copper (111) surface, bare before adsorption, with 13.7 × 10¹⁴ I atoms/cm² adsorbed, reaction HI(g) → I(surface) + 1/2 H2(g), lateral cell area of 0.66 nm² by RPBE//r2SCAN+rVV10 (remark: r2SCAN+rVV10 missed its lab check; a rebuilt layer, which a real surface needn't reach; r2SCAN+rVV10's magnetism here may be an artefact) → avg. reaction energy, zero to current coverage -0.46 eV
Co/Si-terminated CoSi2(110) with additional Co adatoms on top, simulation cell of 1.21 nm² in the surface plane by RPBE//rev-vdW-DF2 (remark: not checked against measurements; the surface itself rearranges; lies above a mixture of thinner and denser layers in rev-vdW-DF2; may be far too high, as forms that rebuild the surface were set aside) → mean energy of formation per adsorbate from Co(s) at 19.8 per nm² 0.16 eV
GaAs (F-43m), Zr on Ga's site at the coherent twin boundary on (111), a rotation twin, charge +1, relative to its site in the bulk on the polar fault's lower-energy side by r2SCAN (VASP) (remark: not checked against measurements; uncertain by about 0.005 eV from the potential step across the fault) → site energy at 1.2 Å from the fault center toward the anion face (hexagonal stacking) -0.090 eV, site energy at 2.0 Å from the fault center toward the cation face (cubic stacking) -0.088 eV, relative energy of the site in a cubic-stacked layer 4.5 Å from the fault centre towards the anion-terminated face -0.010 eV, site energy at 5.3 Å from the fault center toward the cation face (cubic stacking) 0.003 eV
gaseous SiF3(OSiMe3)⁻, doublet, anion of: trifluoro(trimethylsiloxy)silane by ωB97X-D3(BJ) (remark: the ion is at best metastable) → maximum Hirshfeld Nα − Nβ on one F atom 0.11, Hirshfeld spin population on the trimethylsiloxo ligand 0.05
the reaction RhCl3* + AlCl2* → AlCl3* + RhCl2* on Al/Rh-terminated RhAl(110) by harmonic transition-state theory on r2SCAN+rVV10//rev-vdW-DF2 (remark: the same calculation in rev-vdW-DF2 missed its lab check on barriers; the path may rise further; only an estimate, as no saddle converged) → log10 of the forward rate constant in s⁻¹ at 200 °C, per site at unit coverages 7.8, log10 of the forward rate constant in s⁻¹ at 300 °C, per site at unit coverages 8.6, log10 of the forward rate constant in s⁻¹ at 400 °C, per site at unit coverages 9.1, log10(k_rev/s⁻¹) at 300 °C, per site at unit coverages 2.9
molybdenite (moly disulfide) (P6_3/mmc), O atom occupying a S lattice site paired with a H interstitial, 2H polytype, at the measured lattice, charge +1, C3v symmetry, atom: the defect's H, with 1 O as neighbours by DFT (r2SCAN) → on-site IFC along the stiffest principal axis (rest of the lattice fixed) 45.5 eV/Å², middle eigenvalue of the on-site force-constant matrix with all other atoms held fixed 2.05 eV/Å², smallest eigenvalue of the on-site force-constant matrix with all other atoms held fixed 2.05 eV/Å², harmonic ZPE(H) − ZPE(D) 88 meV
bare m-HfO2(-111) surface, reaction Hf(tfac)* + Htfac(g) → Hf(tfac)2* + H* (on O) (tfac = trifluoroacetylacetonate) at a top Hf atom (originally bonded to 6 O), lateral cell area of 1.31 nm² by RPBE//r2SCAN+rVV10 (remark: not checked against measurements; a state may be metastable) → ΔE of ligand uptake -0.35 eV
the reaction Ru(CH2CHCHCH2)(PhEt)* + O* → Ru(CH2CHCHCH)(PhEt)* + OH* on Ru(0001), PhEt: ethylbenzene by r2SCAN+rVV10//rev-vdW-DF2 (remark: this method puts whole depositions too far uphill) → reaction energy with each species adsorbed separately -0.06 eV
gas-phase protonolysis TS for MoF6 + N2H4 → Mo(NH2NH)F5 + HF, along the singlet reaction coordinate by ωB97X-D3(BJ) → modulus of the imaginary frequency ω‡ 186 1/cm, overall charge on the first reactant's atoms by Hirshfeld (stockholder) partitioning -0.17 e
the reaction Ti(N(CH3)2)2(NH2)* → Ti(N(CH3)2)(NH2)* + N(CH3)2* on N/Ti-terminated TiN(100) by optB88-vdW//rev-vdW-DF2 (remark: this method puts whole depositions too far uphill) → reaction energy with each species adsorbed separately 0.80 eV
H2 adsorbate on a hydroxylated TiO2(001) anatase surface with a terminal OH coverage of 4.7 per nm², molecular adsorbate, areal density 0.78 nm⁻² by r2SCAN+rVV10 (remark: the real surface's reconstruction is left out) → shortest nonbonded H···H distance between adsorbate and surface 2.11 Å, largest change in H-H bond length on adsorption 0.004 Å
the reaction Al(C2H5)2Cl* → Al(C2H5)2* + Cl* on Al-terminated θ-CuAl2(001) by harmonic transition-state theory on rev-vdW-DF2 (remark: this method missed its lab check on barriers) → decadic logarithm of the forward rate coefficient in s⁻¹ at 200 °C 9.1, decadic logarithm of the forward rate coefficient in s⁻¹ at 300 °C 9.7, decadic logarithm of the forward rate coefficient in s⁻¹ at 400 °C 10.0, log10(k_rev/s⁻¹) at 300 °C, per site at unit coverages 12.5, log₁₀ of the surface reaction probability per collision from the gas phase at 300 °C 0.0